DFT results

crystal, symmetry, case, theory, remark, dipolar hyperfine coupling constant of ¹⁸¹Ta (T in A∥ = a_iso + 2T) [MHz]
monoclinic HfO2, P21/c, "N on O's site next to Ta on Hf's site, charge +1, spin 1/2, on the O site with 3 Hf at a mean 2.08 Å, about C1 symmetry, nucleus: Ta with 6 O at 1.94 to 2.17 Å and 1 N at 2.02 Å, part of the defect, 2.02 Å from the atom with the most spin", PBEsol on HSE06 geometries, transition-metal guests' couplings missed their lab check; this charge is never the stable one; the isotropic part lacks core polarization, -2.48
rutile tin(IV) oxide, P42/mnm, "Ga–Ta complex (GaSn–TaSn), charge +1, spin 1/2, about Cs symmetry, nucleus: Ta with 6 O at 1.90 to 2.06 Å, part of the defect, 4.83 Å from the atom with the most spin", HSE, transition-metal guests' couplings missed their lab check; the isotropic part lacks core polarization; in a test radical the isotropic part was over 25% off the all-electron value, 0.08